Simulation summary

| Compound | Case | Functional | Remark | Lower-bound estimate of the decadic logarithm of the uptake-rate ratio of Cu(111) to hydroxylated Si$_3$N$_4$ at 150 °C | Lower-bound estimate of the decadic logarithm of the uptake-rate ratio of Cu(111) to hydroxylated Si$_3$N$_4$ at 250 °C | Lower-bound estimate of the decadic logarithm of the uptake-rate ratio of Cu(111) to hydroxylated Si$_3$N$_4$ at 350 °C | Upper end of the estimated range of log10 of the Cu(111) versus hydroxylated Si$_3$N$_4$ uptake-rate ratio at 150 °C | Upper end of the estimated range of log10 of the Cu(111) versus hydroxylated Si$_3$N$_4$ uptake-rate ratio at 250 °C | Upper end of the estimated range of log10 of the Cu(111) versus hydroxylated Si$_3$N$_4$ uptake-rate ratio at 350 °C |
|---|---|---|---|---|---|---|---|---|---|
| bare Cu(111) surface versus the β-Si$_3$N$_4$(0001) surface with 6.0 OH per nm² and 6.0 NH per nm² | initial uptake of HfCl4 after the inhibitor bis(dimethylamino)dimethylsilane (100 Pa; a full layer wherever it stays), precursor at 10 Pa | transition-state theory on optB88-vdW//r2SCAN+rVV10 (no better than guessing on published processes) | r2SCAN+rVV10 missed its lab check on sticking probabilities; first steps on ideal surfaces, not a film's selectivity; the limits are for a further step that takes 1 s or no time; the slab has a lower form; this approach missed its lab check on selectivity; uptake on hydroxylated Si3N4 may be too low | 3.9 | 1.1 | -0.9 | 12.0 | 10.6 | 9.7 |